Calculated properties

Q: What does PBEsol give for ZrCuSn (P6$_3$mc)?
A: The elastic constant C33 is 163.7 GPa, the elastic constant C44 is 80.68 GPa, the Poisson's ratio (Hill average) is 0.256, the longitudinal speed of sound in a polycrystal is 5.046 km/s, the transverse speed of sound in a polycrystal is 2.888 km/s and the elastic Debye temperature is 362.8 K.

Q: What does r²SCAN give for a (11-20)-oriented surface of SrRuFeO$_6$ (P312) (10.1 Å slab)?
A: The net magnetic moment is 0.44 μB/atom.